Relaxed structures from a DFT study of Rh on Al's site in Ga7AlAs8 (F-43m)

They can include metastable forms and reference structures, such as a clean host or a free molecule. Learned potentials proposed many of the starting structures, and made any amorphous part.

A periodic cell (Al3As32Ga28Rh), relaxed in r2SCAN:
64
Lattice="0 11.3396 0 -11.3396 0 0 0 0 11.3396" pbc="T T T"
Ga -8.509 2.826 0.015
As -7.079 1.427 1.435
As -1.41 1.425 1.412
As -9.908 4.256 1.436
As -4.245 4.263 1.422
As -7.072 7.091 1.422
As -1.391 7.104 1.39
As -9.91 9.926 1.413
As -4.232 9.944 1.391
Ga -2.822 0.007 2.822
Ga -11.337 2.837 2.842
Ga -2.811 5.71 2.805
Ga -11.33 8.514 2.822
Ga -5.623 8.521 2.808
Ga -8.497 11.337 2.842
Ga -5.653 2.875 2.872
Ga -8.459 5.684 2.873
As -1.429 4.266 4.246
As -4.221 7.108 4.206
As -7.069 9.905 4.246
As -1.395 9.941 4.232
As -9.919 1.416 4.25
As -4.254 1.409 4.251
As -9.928 7.082 4.251
As -7.045 4.292 4.4
Rh -5.613 5.73 5.627
Ga -2.819 8.516 5.621
Al -11.333 0.002 5.652
Ga -8.512 2.825 5.688
Ga -2.88 2.877 5.654
Ga 0 5.66 5.674
Ga -8.46 8.454 5.653
Ga -5.675 11.335 5.674
As -7.097 1.4 7.098
As -1.438 1.427 7.077
As -9.936 4.239 7.1
As -4.409 4.28 7.061
As -7.063 6.925 7.066
As -1.428 7.089 7.069
As -9.907 9.898 7.077
As -4.249 9.905 7.069
Ga -5.69 2.815 8.522
Ga -0.014 2.826 8.505
Ga -8.526 5.647 8.528
Ga -2.875 5.682 8.463
Ga -5.654 8.456 8.463
Ga 0 8.496 8.497
Ga -8.509 11.322 8.505
Ga -2.842 11.337 8.497
As -9.925 1.411 9.923
As -4.249 1.411 9.924
As -7.101 4.235 9.939
As -1.435 4.255 9.906
As -9.929 7.089 9.926
As -4.251 7.083 9.929
As -7.08 9.9 9.905
As -1.412 9.925 9.908
Al -5.653 0.001 11.332
Ga -2.838 2.835 11.336
Al -11.334 5.681 11.334
Ga -5.676 5.661 11.338
Ga -8.501 8.498 11.336
Ga -2.821 8.515 11.329
Ga -11.337 11.338 11.337

A periodic cell (Al3As32Ga28Rh, atomic moments summing to 1.4 μB), relaxed in r2SCAN:
64
Lattice="0 11.3396 0 -11.3396 0 0 0 0 11.3396" pbc="T T T"
Al -0.003 5.681 0.005
Al -5.654 11.332 0.004
As -7.079 1.432 1.421
As -1.41 1.418 1.413
As -9.903 4.256 1.422
As -4.245 4.257 1.414
As -7.079 7.092 1.414
As -1.422 7.088 1.411
As -9.918 9.927 1.413
As -4.247 9.914 1.411
Ga -8.498 0.009 2.828
Ga -11.328 2.838 2.829
Ga -2.838 5.683 2.843
Ga -5.653 8.498 2.843
Ga -0.004 8.508 2.819
Ga -2.827 11.332 2.819
Ga -5.641 2.855 2.859
Ga -8.476 5.692 2.86
As -9.918 1.418 4.247
As -1.411 4.25 4.244
As -9.929 7.098 4.249
As -7.086 9.925 4.243
As -1.415 9.921 4.239
As -4.236 1.406 4.251
As -7.047 4.285 4.326
As -4.294 7.042 4.283
Ga -2.839 8.497 5.649
Ga -5.671 0 5.663
Ga -8.503 2.832 5.68
Ga -2.802 2.814 5.662
Ga -11.336 5.667 5.663
Rh -5.671 5.663 5.717
Ga -8.52 8.531 5.661
Al 0 11.335 5.653
As -4.271 4.213 7.031
As -7.122 7.064 7.032
As -7.084 1.41 7.089
As -1.399 1.401 7.093
As -9.926 4.251 7.088
As -1.414 7.091 7.074
As -9.932 9.935 7.091
As -4.247 9.922 7.074
Ga -8.505 0.003 8.504
Ga -11.333 2.832 8.504
Ga -5.659 2.826 8.499
Ga -8.512 5.678 8.499
Ga -2.844 5.67 8.463
Ga -11.337 8.504 8.504
Ga -5.668 8.492 8.464
Ga -2.833 11.338 8.504
As -9.917 1.42 9.93
As -4.25 1.407 9.929
As -1.42 4.25 9.912
As -7.08 4.257 9.906
As -9.929 7.088 9.93
As -4.258 7.078 9.898
As -7.087 9.917 9.911
As -1.418 9.918 9.92
Ga -11.337 0 11.335
Ga -8.49 2.845 11.333
Ga -2.832 2.833 11.334
Ga -5.669 5.668 11.333
Ga -8.504 8.506 11.335
Ga -2.837 8.499 11.328

A periodic cell (Al3As32Ga28Rh, charge +2), relaxed in r2SCAN:
64
Lattice="0 11.3396 0 -11.3396 0 0 0 0 11.3396" pbc="T T T"
Al -0.009 5.687 0.008
Ga -2.827 8.509 0.007
Al -5.648 11.327 0.007
As -7.09 1.424 1.413
As -1.416 1.407 1.415
As -9.914 4.243 1.413
As -4.249 4.252 1.396
As -7.086 7.087 1.4
As -1.438 7.087 1.435
As -9.928 9.919 1.413
As -4.248 9.899 1.437
Ga -8.508 0.007 2.817
Ga -11.329 2.827 2.819
Ga -5.618 2.829 2.812
Ga -2.838 5.622 2.839
Ga -8.51 5.714 2.813
Ga -5.712 8.498 2.838
Ga -0.008 8.507 2.827
Ga -2.828 11.329 2.83
As -9.917 1.417 4.245
As -4.252 1.406 4.25
As -1.395 4.249 4.247
As -9.93 7.085 4.249
As -7.087 9.94 4.246
As -1.438 9.897 4.25
As -7.052 4.284 4.252
As -4.332 7.002 4.335
Ga -2.814 2.829 5.617
Ga -8.507 8.521 5.617
Al -0.009 11.328 5.647
Ga -5.67 0.005 5.669
Ga -8.506 2.831 5.684
Rh -5.705 5.63 5.698
Ga -11.33 5.666 5.67
Ga -2.838 8.498 5.716
As -4.258 4.29 7.045
As -7.045 7.078 7.046
As -7.082 1.419 7.08
As -1.415 1.424 7.09
As -9.916 4.255 7.082
As -1.396 7.089 7.085
As -9.912 9.921 7.087
As -4.248 9.939 7.087
Ga -8.499 0.007 8.499
Ga -2.82 0.008 8.509
Ga -11.329 2.837 8.5
Ga -5.685 2.83 8.505
Ga -8.505 5.653 8.507
Ga -2.813 5.719 8.506
Ga -11.328 8.517 8.507
Ga -5.617 8.521 8.509
As -9.92 1.415 9.916
As -4.245 1.419 9.917
As -1.417 4.247 9.911
As -7.082 4.253 9.917
As -9.919 7.091 9.917
As -4.249 7.084 9.93
As -7.089 9.92 9.911
As -1.413 9.922 9.928
Ga -11.331 0.004 11.333
Ga -8.501 2.834 11.326
Ga -2.82 2.829 11.33
Ga -5.672 5.667 11.33
Ga -8.506 8.514 11.329

A periodic cell (Al3As32Ga28Rh, charge -2, atomic moments summing to 1.4 μB), relaxed in r2SCAN:
64
Lattice="0 11.3396 0 -11.3396 0 0 0 0 11.3396" pbc="T T T"
Ga -2.84 2.838 0
Ga -8.499 8.497 -0.001
As -7.082 1.414 1.413
As -1.417 1.42 1.415
As -9.922 4.253 1.415
As -4.254 4.253 1.431
As -7.083 7.083 1.431
As -1.395 7.092 1.395
As -9.916 9.919 1.416
As -4.244 9.942 1.396
Ga -2.833 0.004 2.834
Ga -0.002 2.836 2.839
Ga -2.832 5.717 2.831
Ga -11.333 8.502 2.833
Ga -5.619 8.506 2.83
Ga -8.5 11.335 2.839
Ga -5.707 2.864 2.872
Ga -8.469 5.626 2.873
As -9.937 1.4 4.245
As -4.227 7.11 4.224
As -1.396 9.94 4.243
As -4.253 1.42 4.252
As -7.045 4.288 4.346
As -1.433 4.252 4.253
As -9.915 7.082 4.251
As -7.084 9.904 4.253
Ga -8.496 2.84 5.628
Rh -5.609 5.725 5.611
Ga -2.833 8.504 5.617
Al -11.336 -0.001 5.66
Ga -2.874 2.864 5.708
Ga 0 5.665 5.671
Ga -8.468 8.458 5.706
Ga -5.672 11.336 5.672
As -4.348 4.286 7.047
As -7.048 6.986 7.048
As -7.087 1.427 7.087
As -1.413 1.414 7.082
As -9.91 4.25 7.087
As -1.433 7.083 7.084
As -9.92 9.921 7.08
As -4.254 9.903 7.083
Ga -11.338 2.841 8.496
Ga -5.629 2.838 8.498
Ga -2.875 5.627 8.468
Ga -8.498 5.707 8.498
Ga -5.707 8.459 8.468
Ga -0.001 8.498 8.498
Ga -8.497 11.338 8.496
Ga -2.84 11.336 8.498
As -9.92 1.416 9.917
As -4.246 1.399 9.937
As -7.089 4.247 9.91
As -1.415 4.255 9.921
As -9.938 7.091 9.936
As -4.25 7.084 9.915
As -7.081 9.92 9.919
As -1.417 9.921 9.916
Ga -11.336 0 11.337
Ga -8.498 2.838 11.338
Al -11.336 5.675 11.336
Ga -5.672 5.666 11.337
Ga -2.833 8.504 11.334
Al -5.661 11.338 11.335

A periodic cell (Al3As32Ga28Rh, charge -4), relaxed in r2SCAN:
64
Lattice="0 11.3396 0 -11.3396 0 0 0 0 11.3396" pbc="T T T"
Ga -2.837 8.497 0.002
As -7.085 1.383 1.378
As -1.421 1.41 1.418
As -9.93 4.241 1.382
As -4.247 4.247 1.43
As -7.088 7.079 1.429
As -1.397 7.078 1.398
As -9.913 9.91 1.416
As -4.252 9.926 1.413
Ga -2.848 0.006 2.847
Ga 0 2.83 2.835
Ga -5.74 2.86 2.84
Ga -8.486 5.59 2.848
Ga -0.003 8.499 2.837
Ga -8.499 11.331 2.841
Ga -2.869 5.74 2.866
Ga -5.591 8.447 2.879
As -9.938 1.396 4.244
As -1.432 4.248 4.246
As -9.901 7.087 4.241
As -4.257 1.454 4.258
As -7.029 4.306 4.275
As -4.33 6.975 4.326
As -7.087 9.889 4.254
As -1.413 9.927 4.252
Ga -8.46 2.882 5.578
Rh -5.64 5.605 5.646
Ga -2.883 8.447 5.586
Al -11.331 11.319 5.644
Ga -2.837 2.857 5.741
Ga -11.333 5.665 5.664
Ga -8.464 8.448 5.748
Ga -5.667 11.336 5.665
As -4.271 4.301 7.033
As -6.992 6.974 6.996
As -1.377 1.381 7.085
As -7.067 1.467 7.063
As -9.881 4.257 7.074
As -1.434 7.078 7.084
As -9.913 9.947 7.086
As -4.256 9.891 7.084
Ga -8.482 0.034 8.48
Ga -11.314 2.841 8.482
Ga -5.582 2.88 8.458
Ga -2.846 5.589 8.489
Ga -8.462 5.754 8.459
Ga -11.333 8.499 8.488
Ga -5.747 8.452 8.465
Ga -2.842 11.33 8.498
As -9.914 1.421 9.915
As -4.247 1.396 9.935
As -1.38 4.239 9.931
As -7.076 4.257 9.879
As -9.933 7.091 9.931
As -4.243 7.087 9.9
As -1.416 9.91 9.913
As -7.087 9.951 9.913
Ga -8.481 2.842 11.314
Ga -2.837 2.83 11.337
Al -11.329 5.677 11.329
Ga -5.666 5.664 11.331
Ga -8.491 8.501 11.329
Ga -11.335 11.332 11.334
Al -5.645 11.32 11.332

A periodic cell (Al3As32Ga28Rh, charge -3, atomic moments summing to 0.7 μB), relaxed in r2SCAN:
64
Lattice="0 11.3396 0 -11.3396 0 0 0 0 11.3396" pbc="T T T"
Al -11.338 5.678 0.002
Al -5.657 11.336 0.003
As -7.073 1.427 1.411
As -1.415 1.417 1.419
As -9.908 4.262 1.41
As -4.25 4.252 1.428
As -7.085 7.086 1.427
As -1.41 7.083 1.392
As -9.919 9.922 1.419
As -4.252 9.924 1.393
Ga -8.497 0.007 2.833
Ga -11.33 2.84 2.832
Ga -0.006 8.498 2.825
Ga -2.84 11.331 2.825
Ga -5.711 2.885 2.892
Ga -8.451 5.625 2.892
Ga -2.857 5.733 2.857
Ga -5.604 8.477 2.857
As -9.926 1.411 4.248
As -4.24 1.42 4.249
As -1.429 4.245 4.247
As -9.917 7.095 4.247
As -7.092 9.906 4.246
As -1.414 9.923 4.246
As -4.314 7.021 4.287
As -6.982 4.354 4.377
Ga -8.461 2.875 5.607
Ga -2.874 8.462 5.599
Al 0.001 11.336 5.649
Ga -2.82 2.819 5.722
Ga 0.001 5.665 5.663
Ga -8.517 8.514 5.721
Ga -5.673 11.336 5.662
Rh -5.614 5.72 5.753
As -4.283 4.226 7.014
As -7.11 7.05 7.012
As -7.083 1.433 7.079
As -1.383 1.387 7.094
As -9.903 4.252 7.079
As -1.435 7.08 7.077
As -4.257 9.901 7.077
As -9.948 9.953 7.094
Ga -2.87 5.6 8.448
Ga -5.737 8.464 8.447
Ga -8.495 0.01 8.495
Ga -11.325 2.84 8.495
Ga -5.603 2.842 8.47
Ga -8.494 5.734 8.47
Ga -0.008 8.495 8.499
Ga -2.841 11.327 8.5
As -9.909 1.427 9.928
As -4.245 1.387 9.94
As -7.076 4.26 9.873
As -1.406 4.25 9.926
As -9.948 7.091 9.94
As -4.263 7.073 9.882
As -7.084 9.93 9.925
As -1.421 9.915 9.919
Ga -11.336 0.001 11.335
Ga -2.84 2.83 11.337
Ga -8.477 2.857 11.325
Ga -5.673 5.664 11.33
Ga -8.505 8.497 11.337
Ga -2.846 8.489 11.319

A periodic cell (Al3As32Ga28Rh, charge -1, atomic moments summing to 0.7 μB), relaxed in r2SCAN:
64
Lattice="0 11.3396 0 -11.3396 0 0 0 0 11.3396" pbc="T T T"
Ga -8.491 2.843 0.005
Ga -2.842 2.835 0.003
Ga -8.499 8.494 0
As -7.072 1.434 1.433
As -1.409 1.425 1.416
As -9.906 4.261 1.429
As -4.247 4.266 1.433
As -7.077 7.088 1.435
As -1.4 7.097 1.386
As -9.909 9.927 1.414
As -4.241 9.935 1.393
Ga -8.494 0.005 2.84
Ga -2.83 0.004 2.821
Ga -11.333 2.841 2.841
Ga -2.82 5.719 2.83
Ga -5.618 8.509 2.833
Ga 0 8.512 2.816
Ga -5.662 2.885 2.897
Ga -8.471 5.673 2.89
As -9.925 1.41 4.249
As -1.429 4.254 4.249
As -9.939 7.098 4.249
As -4.227 7.105 4.231
As -7.081 9.907 4.247
As -1.394 9.946 4.231
As -4.243 1.41 4.257
As -7.064 4.298 4.4
Rh -5.631 5.721 5.624
Ga -2.817 8.515 5.616
Al -11.333 0 5.657
Ga -8.514 2.825 5.68
Ga -2.838 2.837 5.691
Ga -0.002 5.661 5.669
Ga -8.502 8.493 5.677
Ga -5.677 11.336 5.669
As -4.346 4.248 7.012
As -7.103 6.979 7.008
As -7.09 1.411 7.1
As -1.409 1.4 7.092
As -9.936 4.239 7.101
As -1.43 7.087 7.073
As -9.929 9.924 7.088
As -4.249 9.904 7.069
Ga -2.874 5.639 8.444
Ga -5.681 8.448 8.442
Ga -5.64 2.832 8.494
Ga -0.008 2.825 8.513
Ga -8.511 5.677 8.498
Ga 0 8.493 8.501
Ga -8.503 11.329 8.506
Ga -2.843 11.331 8.503
As -9.914 1.415 9.933
As -4.249 1.405 9.932
As -7.084 4.246 9.909
As -1.429 4.253 9.917
As -9.928 7.085 9.93
As -4.256 7.069 9.9
As -7.079 9.903 9.91
As -1.416 9.917 9.913
Al -5.654 -0.001 11.336
Al -11.334 5.678 11.335
Ga -5.675 5.665 11.338
Ga -2.838 8.501 11.321
Ga -11.338 11.337 11.338

A periodic cell (Al3As32Ga28Rh, charge -1, atomic moments summing to 2.1 μB), relaxed in r2SCAN:
64
Lattice="0 11.3396 0 -11.3396 0 0 0 0 11.3396" pbc="T T T"
Al -0.003 5.677 0.003
Ga -2.833 8.502 -0.001
Al -5.659 11.332 0.003
As -7.086 1.412 1.404
As -1.418 1.412 1.414
As -9.924 4.249 1.405
As -4.247 4.251 1.415
As -7.084 7.09 1.415
As -1.415 7.086 1.415
As -9.923 9.92 1.414
As -4.249 9.92 1.415
Ga -8.503 0.002 2.828
Ga -11.335 2.832 2.828
Ga -5.68 2.841 2.833
Ga -8.495 5.657 2.833
Ga -2.847 5.689 2.846
Ga -5.645 8.488 2.846
Ga 0.001 8.502 2.832
Ga -2.834 11.336 2.833
As -9.931 1.405 4.248
As -4.251 1.42 4.249
As -1.415 4.25 4.246
As -9.917 7.086 4.249
As -7.085 9.921 4.245
As -1.416 9.92 4.247
As -7.07 4.266 4.254
As -4.287 7.047 4.287
Ga -8.493 2.841 5.636
Ga -2.846 8.488 5.644
Ga -2.835 2.841 5.679
Ga -11.337 5.669 5.668
Rh -5.684 5.653 5.681
Ga -8.495 8.502 5.679
Ga -5.667 11.338 5.667
Al -0.004 11.332 5.658
As -7.081 1.427 7.081
As -1.403 1.413 7.085
As -9.908 4.254 7.08
As -4.257 4.268 7.068
As -7.069 7.079 7.069
As -1.416 7.09 7.087
As -9.923 9.932 7.085
As -4.245 9.919 7.085
Ga -8.496 0.007 8.497
Ga -2.829 0.002 8.501
Ga -11.329 2.841 8.496
Ga -5.635 2.84 8.493
Ga -8.495 5.698 8.494
Ga -2.835 5.656 8.495
Ga -11.334 8.508 8.502
Ga -5.68 8.502 8.495
As -9.917 1.419 9.917
As -4.247 1.404 9.931
As -1.405 4.25 9.924
As -7.081 4.253 9.907
As -9.931 7.089 9.93
As -4.25 7.087 9.916
As -7.086 9.931 9.924
As -1.416 9.921 9.924
Ga -11.334 0.002 11.334
Ga -8.496 2.84 11.328
Ga -2.831 2.834 11.334
Ga -5.668 5.668 11.335
Ga -8.502 8.506 11.334

A periodic cell (Al3As32Ga28Rh, charge +1, atomic moments summing to 0.7 μB), relaxed in r2SCAN:
64
Lattice="0 11.3396 0 -11.3396 0 0 0 0 11.3396" pbc="T T T"
Al -0.001 5.687 0.001
Al -5.649 11.333 0.001
As -7.089 1.422 1.419
As -1.413 1.416 1.412
As -9.914 4.246 1.42
As -4.245 4.259 1.411
As -7.076 7.091 1.412
As -1.414 7.097 1.413
As -9.92 9.923 1.412
As -4.239 9.922 1.414
Ga -8.504 0.002 2.829
Ga -11.334 2.832 2.831
Ga -5.634 2.843 2.834
Ga -8.492 5.7 2.834
Ga -2.828 5.676 2.827
Ga -11.337 8.511 2.824
Ga -5.661 8.509 2.828
Ga -2.824 11.338 2.824
As -9.922 1.413 4.247
As -1.412 4.26 4.244
As -7.077 9.924 4.244
As -1.415 9.921 4.239
As -4.251 1.408 4.251
As -7.065 4.27 4.314
As -9.928 7.084 4.25
As -4.28 7.056 4.279
Ga -2.835 2.844 5.634
Ga -8.491 8.5 5.633
Al -0.002 11.333 5.649
Ga -5.672 0.001 5.671
Ga -8.514 2.822 5.685
Ga -11.335 5.664 5.671
Rh -5.673 5.662 5.669
Ga -2.829 8.509 5.661
As -7.088 1.41 7.088
As -1.42 1.423 7.088
As -9.926 4.248 7.088
As -4.318 4.273 7.062
As -7.061 7.017 7.063
As -1.413 7.091 7.075
As -9.913 9.914 7.088
As -4.246 9.925 7.076
Ga -8.503 -0.001 8.503
Ga -2.83 0.002 8.503
Ga -11.337 2.833 8.503
Ga -5.686 2.822 8.514
Ga -8.513 5.651 8.514
Ga -2.834 5.701 8.491
Ga -11.334 8.506 8.503
Ga -5.633 8.501 8.492
As -9.923 1.413 9.921
As -4.248 1.414 9.921
As -7.089 4.247 9.926
As -1.422 4.247 9.913
As -9.921 7.09 9.921
As -4.25 7.084 9.928
As -7.089 9.914 9.912
As -1.413 9.924 9.919
Ga -11.335 0.001 11.335
Ga -8.505 2.832 11.336
Ga -2.831 2.832 11.334
Ga -5.672 5.664 11.335
Ga -8.503 8.506 11.334
Ga -2.824 8.512 11.337

A periodic cell (Al7As64Ga56Rh, charge +2), relaxed in r2SCAN:
128
Lattice="-11.3396 0 11.3396 0 11.3396 11.3396 -11.3396 11.3396 0" pbc="T T T"
Ga -5.663 5.674 0.016
Ga -8.496 8.503 0.009
Ga -11.339 11.336 0.001
As -1.414 1.415 1.415
As -4.246 4.25 1.418
As -7.084 7.088 1.422
As -9.921 9.923 1.419
Ga -2.84 0.001 2.84
Ga -5.669 2.844 2.84
Ga -8.494 5.667 2.841
Ga -2.836 5.673 2.837
Ga -11.333 8.5 2.843
Ga -5.663 8.503 2.838
Ga -8.498 11.335 2.839
As -4.248 1.422 4.249
As -1.417 4.251 4.248
As -4.248 7.089 4.25
As -9.906 12.772 4.245
As -7.077 4.258 4.258
As -9.913 7.089 4.251
As -12.756 9.922 4.25
As -7.084 9.919 4.25
Ga -5.667 0.019 5.669
Ga -8.494 2.844 5.667
Ga -2.839 2.845 5.67
Ga -11.317 5.673 5.671
Al -5.666 5.68 5.667
Ga -0.015 5.675 5.665
Ga -14.16 8.509 5.713
Ga -8.496 8.502 5.671
Ga -2.837 8.503 5.666
Ga -5.666 11.323 5.667
Al -11.335 11.351 5.687
Ga -8.501 14.171 5.719
As -7.087 1.421 7.089
As -9.918 4.25 7.09
As -4.257 4.26 7.078
As -12.738 7.087 7.091
As -7.084 7.087 7.086
As -1.42 7.089 7.086
As -15.594 9.935 7.085
As -9.92 9.92 7.077
As -4.249 9.92 7.086
As -7.087 12.734 7.089
As -12.764 12.762 7.081
As -9.941 15.594 7.086
Ga -8.499 0.005 8.5
Ga -11.339 2.842 8.502
Ga -5.665 2.845 8.496
Ga -14.176 5.701 8.499
Ga -8.497 5.672 8.499
Ga -2.839 5.668 8.496
Ga -16.972 8.511 8.517
Ga -11.321 8.516 8.519
Ga -5.67 8.502 8.498
Ga -0.006 8.504 8.498
Ga -8.514 11.321 8.518
Ga -2.838 11.337 8.499
Ga -14.164 11.351 8.513
Ga -11.352 14.164 8.512
Ga -5.713 14.175 8.499
Ga -8.517 16.961 8.52
As -9.925 1.418 9.925
As -7.088 4.249 9.92
As -12.767 4.253 9.91
As -15.585 7.091 9.935
As -9.915 7.079 9.919
As -4.249 7.089 9.915
As -18.43 9.924 9.923
As -12.751 9.929 9.919
As -7.076 9.918 9.923
As -1.419 9.924 9.923
As -15.596 12.763 9.912
As -9.917 12.763 9.919
As -4.245 12.774 9.905
As -12.759 15.6 9.918
As -7.083 15.594 9.942
As -9.917 18.44 9.919
Ga -14.174 2.84 11.338
Ga -8.502 2.841 11.34
Al -11.339 5.676 11.337
Ga -5.67 5.674 11.32
Ga -8.515 8.514 11.326
Ga -2.842 8.502 11.336
Ga -11.333 11.344 11.335
Al -16.991 11.35 11.341
Al -5.682 11.351 11.334
Ga -14.162 14.162 11.321
Al -11.337 16.989 11.338
Ga -14.155 8.518 11.351
Ga -8.509 14.163 11.354
As -7.088 7.087 12.744
As -15.591 15.592 12.736
As -9.912 4.253 12.766
As -12.757 7.081 12.758
As -15.597 9.92 12.754
As -9.918 9.928 12.753
As -4.251 9.923 12.758
As -18.431 12.77 12.769
As -12.751 12.761 12.753
As -7.079 12.761 12.765
As -9.915 15.601 12.758
As -12.758 18.436 12.759
Ga -11.338 2.841 14.175
Ga -8.5 5.699 14.177
Ga -11.348 8.517 14.157
Ga -5.705 8.508 14.165
Ga -14.154 11.321 14.155
Ga -8.509 11.349 14.166
Ga -16.96 14.169 14.173
Ga -11.316 14.161 14.162
Ga -14.155 16.957 14.159
As -9.935 7.09 15.587
As -12.753 9.919 15.598
As -7.083 9.934 15.595
As -15.583 12.735 15.584
As -9.909 12.762 15.597
As -12.731 15.591 15.591
As -15.606 18.388 15.614
As -18.361 15.64 15.657
Ga -8.514 8.511 16.974
Al -11.341 11.351 16.991
Ga -14.171 14.171 16.959
Rh -17.011 17.063 17.004
As -9.923 9.925 18.43
As -12.77 12.772 18.431
As -15.657 15.649 18.353
As -18.407 18.392 18.409

A periodic cell (Al7As64Ga56Rh, charge -1, atomic moments summing to 0.7 μB), relaxed in r2SCAN:
128
Lattice="-11.3396 0 11.3396 0 11.3396 11.3396 -11.3396 11.3396 0" pbc="T T T"
Ga -2.82 2.827 0.007
Ga -11.336 11.334 0.003
As -1.402 1.416 1.429
As -4.247 4.254 1.415
As -7.088 7.082 1.418
As -9.926 9.909 1.42
Ga -5.669 2.84 2.832
Ga -5.668 8.503 2.833
Ga -14.167 11.338 2.834
Ga -8.508 11.336 2.833
As -4.248 1.423 4.249
As -7.088 4.255 4.256
As -1.399 4.257 4.251
As -9.938 7.079 4.258
As -4.247 7.084 4.25
As -12.765 9.917 4.262
As -7.088 9.916 4.254
As -9.898 12.765 4.261
Ga -2.826 2.843 5.665
Al -5.671 5.677 5.667
Ga -8.514 8.501 5.669
Al -11.337 11.349 5.663
Ga -5.669 11.341 5.671
As -7.093 1.423 7.086
As -9.942 4.255 7.087
As -4.253 4.257 7.08
As -12.815 7.073 7.083
As -7.092 7.084 7.087
As -1.402 7.082 7.08
As -15.593 9.943 7.092
As -9.942 9.915 7.081
As -4.249 9.916 7.085
As -12.745 12.77 7.084
As -7.082 12.755 7.093
As -9.883 15.597 7.069
Ga -5.671 2.841 8.503
Ga -8.517 5.668 8.504
Ga -2.828 5.669 8.499
Ga -11.373 8.489 8.484
Ga -5.671 8.504 8.504
Ga -8.509 11.332 8.49
Ga -2.821 11.319 8.515
Ga -14.171 11.355 8.5
Ga -11.316 14.192 8.491
Ga -5.635 14.103 8.558
As -9.919 1.412 9.924
As -12.739 4.247 9.946
As -7.092 4.255 9.923
As -15.59 7.086 9.916
As -9.943 7.087 9.91
As -4.25 7.084 9.919
As -18.423 9.923 9.927
As -12.762 9.926 9.918
As -7.089 9.925 9.919
As -1.396 9.9 9.923
As -15.592 12.765 9.922
As -9.919 12.76 9.915
As -12.746 15.596 9.919
As -7.069 15.579 9.913
As -9.884 18.405 9.895
As -4.224 12.706 9.966
Al -11.331 5.662 11.348
Ga -5.677 5.679 11.344
Ga -14.177 8.5 11.337
Ga -8.516 8.502 11.321
Al -17.01 11.346 11.339
Ga -11.342 11.345 11.335
Al -5.675 11.338 11.345
Ga -19.848 14.172 11.347
Ga -14.177 14.186 11.34
Ga -8.51 14.191 11.334
Al -11.338 17.017 11.335
Ga -14.17 19.84 11.341
As -7.103 7.099 12.746
As -9.924 9.928 12.75
As -4.237 9.949 12.726
As -7.093 12.77 12.749
As -9.914 4.258 12.757
As -12.749 7.089 12.755
As -15.594 9.924 12.753
As -18.427 12.751 12.759
As -12.764 12.76 12.757
As -15.609 15.588 12.759
As -9.939 15.597 12.76
As -12.783 18.412 12.78
Ga -5.692 8.57 14.115
Ga -14.163 5.669 14.172
Ga -11.327 8.5 14.179
Ga -14.179 11.338 14.182
Ga -8.523 11.369 14.168
Ga -22.654 14.175 14.174
Ga -17.041 14.191 14.199
Ga -11.376 14.199 14.188
Ga -19.799 16.974 14.191
Ga -14.269 17.029 14.229
Ga -8.513 17.008 14.177
Ga -11.356 19.841 14.179
As -9.887 7.09 15.581
As -12.746 9.924 15.594
As -7.102 9.954 15.569
As -15.596 12.759 15.594
As -9.945 12.776 15.591
As -12.815 15.597 15.616
As -18.322 15.694 15.643
As -15.766 18.489 15.586
Ga -14.164 8.503 17.007
Al -11.33 11.335 17.016
Ga -5.674 11.347 17.002
Ga -19.77 14.214 16.974
Ga -8.516 14.182 17.011
Ga -22.645 17.019 16.998
Rh -16.854 16.992 17.048
Ga -11.376 17.012 17.015
Ga -19.795 19.834 17.011
Ga -14.241 19.828 16.988
Ga -14.211 14.162 17.068
As -18.29 18.409 18.311
As -9.907 9.913 18.418
As -12.747 12.734 18.437
As -15.629 15.528 18.509
Ga -19.747 17.018 19.772
Ga -22.653 19.834 19.838
Ga -17.012 19.842 19.829
Ga -19.846 22.672 19.846
Ga -11.348 14.167 19.855
Ga -14.201 16.951 19.856
Ga -17.006 17.011 22.67
Ga -19.844 19.841 22.673
